Simulation summary

rhodium silicide [Pnma, orthorhombic], I bound to the Rh vacancy | RPBE on rescaled r2SCAN geometries (remark: not checked against measurements; the lowest interstitial has a host atom off its site, which may take a high barrier to reach; the small cell strains the interstitial, raising its energy) | log₁₀ c_v for 50% I trapping at 100 °C (c_v in vacancies per host atom): -36.2 | log₁₀ c_v for 50% I trapping at 400 °C (c_v in vacancies per host atom): -20.1 | log₁₀ c_v for 50% I trapping at 800 °C (c_v in vacancies per host atom): -12.7
tantalum carbide [Fm-3m, cubic], I bound to the Ta vacancy | DFT (r2SCAN) (remark: not checked against measurements; the small cell strains the interstitial, raising its energy) | log₁₀ c_v for 50% I trapping at 100 °C (c_v in vacancies per host atom): -97.3 | log₁₀ c_v for 50% I trapping at 400 °C (c_v in vacancies per host atom): -53.7 | log₁₀ c_v for 50% I trapping at 800 °C (c_v in vacancies per host atom): -33.5